{"compound": "tetragonal As2BaGe", "space_group": "I-42d, no. 122", "method": "r2SCAN", "shear modulus of elasticity [GPa]": 20, "Young modulus [GPa]": 53}
{"compound": "orthorhombic Bi2Ge2S5", "space_group": "Pnma, no. 62", "method": "r2SCAN+rVV10", "formation energy [eV per atom]": -0.4}
{"compound": "trigonal FeMgRh2Sc2", "space_group": "P-3m1, no. 164", "method": "PBEsol", "crystallographic density Dx [g/cm³]": 6.78, "E_compound − E_competing phases [meV per atom]": 187, "density of states at the Fermi level [per eV per atom]": 1.06}
{"compound": "orthorhombic Fe2Rh", "space_group": "Pmma, no. 51", "method": "r2SCAN", "formation energy [eV per atom]": -0.2}
{"compound": "Li7SbSe2", "space_group": "I4/mmm", "method": "r2SCAN", "crystallographic density Dx [g/cm³]": 3.05, "E_compound − E_competing phases [meV per atom]": 28, "cohesive energy of the solid [eV per atom]": 2.99}
{"compound": "orthorhombic CFe6W2", "space_group": "Pmmm, no. 47", "method": "r2SCAN", "formation energy [eV per atom]": 0.1}
{"compound": "orthorhombic GeN2Y", "space_group": "Pmm2, no. 25", "method": "r2SCAN", "crystallographic density Dx [g/cm³]": 5.71, "cohesive energy of the solid [eV per atom]": 5.31}
{"compound": "full-Heusler CrRu2Si", "method": "r2SCAN", "largest atomic magnetic moment [μB]": 2.24, "net magnetization [T]": 0.00, "ferromagnetic stabilization energy relative to the lowest competing magnetic order [meV per magnetic atom]": -71}
{"compound": "triclinic BGaNa2O4", "space_group": "P-1, no. 2", "method": "r2SCAN", "mean atomic volume [Å^3/atom]": 11}
{"compound": "tetragonal ClO3TeY3", "space_group": "P4/nmm, no. 129", "method": "r2SCAN+rVV10", "crystallographic density Dx [g/cm³]": 5.48, "E_compound − E_competing phases [meV per atom]": 0, "cohesive energy of the solid [eV per atom]": 6.55}
{"compound": "rhombohedral SnTa4", "space_group": "R-3m, no. 166", "method": "r2SCAN", "mean atomic volume [Å^3/atom]": 19}
{"compound": "Fe2Au5As3", "space_group": "I4/mmm", "method": "r2SCAN+rVV10", "net magnetic moment μ [μB/atom]": 0.0}
{"compound": "monoclinic Bi2Ge2MnNiO12Sr2", "space_group": "Cc, no. 9", "system": "(010) surface", "method": "r2SCAN", "remark": "perhaps lowered by a distortion", "E_surf [J/m^2]": 1.6}
{"compound": "orthorhombic BaInN5Nb2", "space_group": "Pnma, no. 62", "method": "r2SCAN", "mean atomic volume [Å^3/atom]": 16}
{"compound": "SrHgSn", "space_group": "F-43m", "system": "(100) surface", "method": "r2SCAN+rVV10", "workfunction [eV]": 3.3}
{"compound": "tetragonal B2Ni5Si", "space_group": "I4/mcm, no. 140", "system": "(114) surface, NM calculation", "method": "r2SCAN", "E_surf [J/m^2]": 2.2}